Calculated properties

Within DFT (LDA), Co at the Σ3 (111)[1-10] symmetric tilt grain boundary (coherent twin) in fcc Ir (substituting for Ir, 3.12 solute atoms per nm²) is found to have a magnetic moment of the Co solute of 1.30 μ_B.
Within DFT (LDA), Co at the Σ9 (111)/(-1-15)[1-10] asymmetric tilt grain boundary in fcc Cu (substitutional (Cu replaced), solute loading 1.0 atoms per nm²) (remark: a lower structure may exist; the solute's site lies off the boundary plane) is found to have a magnetic moment of the Co solute of 1.10 μ_B.